[ωB97X-D3(BJ)] gaseous SiMeBr3⁺, doublet, cation of: tribromo(methyl)silane: interatomic distance d(Si-C) = 1.824 angstrom, shortest distance from the central silicon atom to a ligand bromine atom = 2.134 angstrom, max. central atom-ligand distance d(Si-Br) = 2.258 angstrom, θ_min(Br–Si–Br) = 79 °, ∠(Br–Si–Br)_max = 112 °, min ∠Br-Si-C = 114 °
[r2SCAN on HSE06 geometries] beta-Si₃N₄ in P6₃/m, complex of an aluminum-on-silicon substitution and a carbon-on-silicon substitution, charge 0, spin 1/2, about C1 symmetry, nucleus: Si with 4 N at 1.72 to 1.74 Å, 1.72 Å from the atom with the most spin, the lower in isotropic coupling's size of 2 such (remark: the isotropic part lacks core polarization): ²⁹Si isotropic hf coupling (Axx + Ayy + Azz)/3 = 29.8 MHz, ²⁹Si anisotropic HFCC A_aniso (A∥ = A_iso + 2A_aniso) = -0.81 MHz
[r2SCAN+rVV10] clean (110)-oriented NiAl surface, surface Al atom (bonded to 6 Ni and 4 Al, and to Br of the adsorbate; level with the adsorbate-free surface's top heavy atom) beside reacted HBr (split into Br (on Al and Ni) and H (on Ni)), coverage 1.08 per nm² (remark: other products may be lower): shortest Al–Ni bond length = 2.41 angstrom, largest bond length d(Al–Ni) = 2.60 angstrom, shortest Al-Al bond distance = 2.82 angstrom, length of the longest aluminum–aluminum bond = 2.98 angstrom, d(Al–Br_ads) = 2.53 angstrom
[ωB97M-V/C-PCM//B3LYP-D4] low-k OSG Si-C scission by F⁻(aq) with NH₄⁺(aq) (cluster model Si(OH)₃-CH₃), 3 further explicit waters, etchant at 1 mol/L, its parts already together, associative path (remark: this method missed its lab check): free energy of activation ΔG_act (25 °C, max. rise from reactants or any prior minimum) = 162.1 kJ/mol, base-10 logarithm of the per-bond Eyring rate in s⁻¹ at 25 °C and a pre-associated etchant concentration of 1 mol L⁻¹ = -15.6
[HISS] H2O impurity (one molecule, intact or as two OH) in amorphous 2:1:2 In-Ga-Zn oxide, at a site beside a void where it rests at charge 0 as two hydroxyls, with O bonded to Zn at 2.09 Å, In at 2.25 Å, In at 2.29 Å, and O bonded to Zn at 1.95 Å, In at 2.30 Å (remark: a learned potential made the glass; not checked against measurements, and a related check on crystals missed; one site in one model): energy of two hydroxyls relative to the intact molecule = -0.06 eV
[ωB97X-D3(BJ)] reactant complex of the gas-phase abstraction Ru(C2H5)Cp(CO)2 + H → Ru(C2H4)Cp(CO)2 + H2, doublet: S − S(separated reactants) at 298 K and 1 bar = -65.6 J/(mol K), sum of Hirshfeld charges on the atoms of the first reactant = -0.02 e, Nα − Nβ on the first reactant fragment = 0.03
[PBE0-D3(BJ)//ωB97X-D3(BJ)] gas-phase ion-pair formation e⁻ + MoCl4(OiPr) → MoCl3(OiPr)⁺ + Cl⁻ + e⁻ (remark: not checked against measurements): thermochemical threshold at 0 K = 6.72 eV
[r²SCAN] low-density non-crystalline InGaZnO₄ (mass density 5.53 g/cm³), O atom (bonded to 1 Ga and 2 Zn at 1.77 to 1.94 Å), defect-free, quenched sample 2 (remark: such values missed their lab check; a learned potential made the glass; the sign means little, as η is near 1): ¹⁷O NMR quadrupolar coupling parameter C_Q = -3.75 MHz, quadrupolar asymmetry parameter ηQ = 1
[HSE06-D3(BJ) on r2SCAN+rVV10 geometries] a bilayer of WSSe (Se-W-S from the bottom) on MoSSe (Se-Mo-S from the bottom) in AbA CaC stacking, sites lettered from the bottom, anions in capitals, strained to a common lattice (remark: not checked against measurements; sensitive to the layer spacing, which this method didn't relax): relative stacking energy (AbA BcB set to zero) = -12.82 meV per unit cell
[r2SCAN ΔSCF on r2SCAN+rVV10 geometries] bare C54-TiSi2(001), F atom (bonded to Si and Ti of the surface) of reacted WF6 (split into F4W (on Si and Ti), F (on Si and Ti) and F (on Ti)), coverage 0.64 per nm² (remark: its lab check passed, but had no case like this; the thin slab distorts; the surface is metastable, as it has a lower form; other products may be lower): F 1s core-electron binding energy (CEBE) from EF on a scale anchored to one measured line = 685.86 eV
[r²SCAN] Si₃Ge (P-4m2) with a substitutional Bi concentration of 7.5×10²⁰/cm³ (6.25% of Ge lattice sites), ordered alloy, periodic array of neutral dopants, at the undoped r2SCAN lattice, no spin-orbit coupling (remark: the same calculation in HSE06 missed its lab check): computed ΔEg (undoped host, same electron density, jellium background) = -0.001 eV
[PBE0-D3(BJ)//ωB97X-D3(BJ)] the gas-phase ion-pair formation e⁻ + Hf(NMe2)2(NEtMe) → Hf(NMe2)2⁻ + NEtMe⁺ (rearranged) + e⁻ (remark: not checked against measurements): thermochemical threshold at 0 K = 8.92 eV
[RPBE//rev-vdW-DF2] HCHO adsorbed on Ir(111) precovered with 3.9 CH per nm², 1.03 nm² cell (remark: the same calculation in rev-vdW-DF2 missed its lab check on clean surfaces; an adsorbed state may be short-lived): E_ads − E_ads(clean surface), positive if weaker = 0.21 eV
[PBEsol + Boltzmann transport with electron-phonon scattering] ZrTe in P-6m2 (remark: the same calculation in r2SCAN missed its lab check on Hall coefficients for a constant mean free path; its Fermi surface is small, so slight doping could change this greatly; may not be converged): ordinary RH (B ∥ a, B → 0, 295 K) = 878 ×10⁻¹⁰ m³/C, low-field ordinary RH (295 K, H ∥ c) = 163 ×10⁻¹⁰ m³/C, direction-averaged ordinary low-field Hall coefficient RH at 295 K (negative for electrons) = 640 ×10⁻¹⁰ m³/C, μ_Hall (295 K, e-ph scattering only, from direction-averaged quantities) = 1700 cm²/(V s)
[PBE0-D3(BJ)] the gas-phase reaction GeH3(SMe) → GeH3 + SMe: Ge-L bond length in the reactant (L = leaving ligand, bound through S) = 2.209 angstrom, cumulative Wiberg-Mayer bond order of the leaving ligand to the remaining fragment = 0.99, relaxed force constant of the cleaved bond, before cleavage = 224 N/m, sum of Bader atomic charges over the leaving ligand in the reactant = -0.40 e, unrelaxed electronic dissociation energy = 317 kJ/mol
[PBE0-D3(BJ)//ωB97X-D3(BJ)] dissociative electron attachment to gas-phase TiOCl yielding TiO⁻ + Cl (remark: not checked against measurements): thermochemical threshold at 0 K = 3.48 eV
[r2SCAN+rVV10] a-HfO₂ slab with 6.7 surface OH per nm², full inhibitor layer of hexafluoroacetylacetone (enol) (bound by Hhfac + OH* → C5HO2F6* + H2O), 1.19 nm² cell, 2.5 molecules per nm² (remark: one patch of a glass that a learned potential made): highest occupied level of the slab relative to vacuum = -6.00 eV, E_LUMO of the slab relative to E_vac = -4.02 eV
[HSE06+rVV10 on r2SCAN+rVV10 geometries] one Fe atom on free-standing monolayer GaS with one S vacancy in the upper face (remark: not checked against measurements; leaving the opening costs more): activation energy for penetration of the sheet from its lowest-energy site = 2.84 eV
[harmonic transition-state theory on optB88-vdW//rev-vdW-DF2] step in which adsorbed CH₂CHCHCH and adsorbed O react to give adsorbed CH₂CHCHC and adsorbed OH on Ru(10-11) (remark: the same calculation in rev-vdW-DF2 missed its lab check on barriers): log10(kf/s⁻¹) at 200 °C, per site at unit coverages = 2.6, log10(kf/s⁻¹) at 300 °C, per site at unit coverages = 4.5, log10(kf/s⁻¹) at 400 °C, per site at unit coverages = 5.8, log₁₀(k_−1/s⁻¹), reverse step, per site with θ = 1 for each reacting adsorbate, T = 300 °C = 4.2
[ωB97M-V/SMD//B3LYP-D4 with no outer waters] [In(C₂H₃O₂)₂(H₂O)₄]⁺(aq), octahedral, singlet, ligand bound by 2 carboxyl O; ligand, in any protonation state: acetate: HOMO energy = -10.609 eV, lowest unoccupied molecular orbital (LUMO) energy (state may be diffuse) = 0.174 eV, solvation free energy (continuum model) = -364.4 kJ/mol, μ (center-of-mass origin) = 9.54 D
[r2SCAN+rVV10//rev-vdW-DF2] Ta5P3 in Pnma (remark: not checked against measurements): harmonic Gibbs free energy of formation at 200 °C from solid Ta and black phosphorus = -0.832 eV atom⁻¹, harmonic Gibbs free energy of formation at 300 °C from solid Ta and black phosphorus = -0.827 eV atom⁻¹, harmonic Gibbs free energy of formation at 400 °C from solid Ta and black phosphorus = -0.822 eV atom⁻¹
[r2SCAN+rVV10//rev-vdW-DF2] the reaction NH2NH* → NHNH* + H* on Mo(321) (remark: not checked against measurements): surface reaction energy ΔE, each adsorbate in its own cell = -0.84 eV
[r²SCAN] beta-Ga₂O₃ in C2/m, chlorine hopping between interstitial positions, path: the lowest for long-range travel along one line, charge +1 (remark: a rival form or path lies close; not checked against measurements): activation volume for migration (positive when the barrier increases with pressure) = -2.0 Å^3, strain derivative of the migration barrier for biaxial strain in the (001) plane (tensile positive) = 9 meV/%, strain derivative of the migration barrier for uniaxial stress along [100] (tensile strain positive) = -69 meV/%
[r2SCAN+rVV10] single Ru adatom on monolayer MoS2 under 1.5% of biaxial tension (remark: this method missed its lab check on metal adatoms): E_ads (vs. isolated atom, negative = bound) = -2.928 eV
[HSE06 on r2SCAN geometries] amorphous oxide of Ga and Zn in the atomic ratio 1:5, O atom (bonded to 1 Ga and 2 Zn; 3.52 Å from the defect) at an O vacancy holding one H (charge +1; as H on metal; the missing O was bonded to 4 Zn; nearest metals Zn at 1.8 Å, Zn at 1.9 Å, Zn at 1.9 Å, Zn at 2.7 Å and Ga at 3.8 Å) (remark: such values missed their lab check; a learned potential made the glass): ¹⁷O NMR quadrupolar coupling parameter C_Q = -4.50 MHz
[RPBE//rev-vdW-DF2] the reaction CoH* → Co* + H* on Co(0001) (remark: this method puts whole depositions too far uphill): surface reaction energy ΔE, each adsorbate in its own cell = -0.32 eV
[PBEsol on r2SCAN geometries] monoclinic HfO₂(001) slab contacted on both sides by TiN(111), model's 10 Hf atoms bonded to six O in the monoclinic HfO2(001) in a stack (remark: atoms' shifts narrowly missed their lab check; one small model of the interface; the shift's zero is unsure by a few tenths of an eV; the frozen core made Hf's shifts 21% too large in test molecules): average hafnium 4f binding-energy shift without final-state effects, measured from the mean line position in monoclinic HfO₂(001) at a distance of 3 to 5.5 Å from the metal = -0.33 eV, minimum Hf 4f initial-state CLS relative to the average binding energy 3 to 5.5 Å from the metal in m-HfO₂(001) = -0.81 eV, maximum initial-state Hf 4f core-level shift relative to the mean line in monoclinic HfO₂(001) at 3 to 5.5 Å from the metal = 0.01 eV
[HSE06 (partly with r2SCAN force constants) + T-matrix and Boltzmann transport] 3C-SiC in F-43m, Mn on C's site, charge +1, 2 unpaired electrons, Mn relaxed off the site, like an interstitial beside a vacancy, no free-carrier scattering, 1e20 defects/cm³ (remark: the same calculation in r2SCAN missed its lab check on dopants that give free carriers; the defect's scattering is probably a little low; leaves out scattering by the defect's spin or reorientation; may not be converged in the phonon mesh; from a small supercell, whose images affect the defect strongly): κph at 300 K for a 20 nm phonon-boundary scattering length = 26.5 W/mK, κph at 300 K for a 100 nm phonon-boundary scattering length = 50.3 W/mK, κph at 300 K for a 1000 nm phonon-boundary scattering length = 78.5 W/mK
[HSE06 + Boltzmann transport with a constant relaxation time] tetragonal CaPd₂P₂ in I4/mmm, r2SCAN structure (remark: the same calculation in r2SCAN missed its lab check on Hall coefficients for a constant mean free path; the mean Hall coefficient's sign depends on the scattering that is assumed): ordinary RH (B ∥ a, B → 0, 295 K) = -0.736 ×10⁻¹⁰ m³/C, low-field ordinary RH (295 K, H ∥ c) = 0.535 ×10⁻¹⁰ m³/C, direction-averaged ordinary low-field Hall coefficient RH at 295 K (negative for electrons) = -0.313 ×10⁻¹⁰ m³/C
[HSE06 on r2SCAN+rVV10 geometries] P42/nmc HfO₂ containing 1.56% uncompensated V_O per O site, clamped to the polar phase's (001) plane at -2% biaxial strain, in its own lowest orientation, Hf32O63 cell (remark: the same calculation in r2SCAN+rVV10 missed its lab check): energy referenced to the polar Pca21 film = 57.8 meV per formula unit
[scalar-relativistic Hartree-Fock] an isolated pair of neutral Tc atoms, lowest electronic state found, relative to the separate atoms (remark: not checked against measurements): interaction energy ΔE_int at 0.3 Å = 10935.9 eV, interaction energy ΔE_int at 0.35 Å = 7487.8 eV, interaction energy ΔE_int at 0.4 Å = 5252.6 eV, interaction energy ΔE_int at 0.45 Å = 3691.3 eV, interaction energy ΔE_int at 0.5 Å = 2675.7 eV, interaction energy ΔE_int at 0.6 Å = 1519.0 eV
[ωB97M-V//ωB97X-D3(BJ)] gaseous SbHCl, name: chlorohydridoantimony: energy change of the cation on relaxation from the neutral geometry = -0.08 eV, ΔE_relax (anion, neutral geometry → anion geometry) = -0.12 eV